Calculations on Cu₄Yb₃Si₄ (Immm) with r²SCAN yield an ytterbium 5d occupation number per atom of 2.3, a mean energy of the filled ytterbium 5d states measured from the Fermi level of -3.54 eV, an ytterbium 4f occupation number per atom of 13.5, a mean energy of the filled ytterbium 4f states measured from the Fermi level of -0.85 eV, a copper 3d occupation number per atom of 9.7 and a mean energy of the filled copper 3d states measured from the Fermi level of -3.34 eV.

With r²SCAN, we obtain for Ru₄TaSc₃ (I4/mmm) a mean Sc Bader volume of 9.8 Å³, a mean Ta Bader volume of 14.2 Å³ and a mean Ru Bader volume of 21.2 Å³.

With r²SCAN, we obtain for MnVTiN (I4mm) a real part of the dielectric function at 633 nm of 8.7 and an imaginary part of the dielectric function at 633 nm of 19.

Calculations on Ta₄NpO₁₂ (I4/mmm) with r²SCAN yield a c-axis hole effective mass of 18 m0.

Calculations on Cu3Sb2 (Ibam) with r²SCAN yield an energy width ΔE of the hyperbolic window of 0.00 eV and an average interband contribution to Im(ε) in the 800–2500 nm range of 35.

With r²SCAN, we obtain for Sn₃Pd₂Y₃ (P6̄2m) an interband contribution to ε2 at 3 eV of 14 and an interband contribution to ε2 at 5 eV of 6.5.

Calculations on OsCuSr₂O₆ (I4/m) with r2SCAN+U yield a dNN(Os–O) of 1.91 angstrom, a dNN(Cu–O) of 1.97 angstrom and a dNN(Sr–O) of 2.60 angstrom.

Calculations on OsBrCl₃ (P2₁/c) with r2SCAN+rVV10 yield an average Os Bader charge of 1.38 e, an average Br Bader charge of -0.24 e and an average Cl Bader charge of -0.38 e.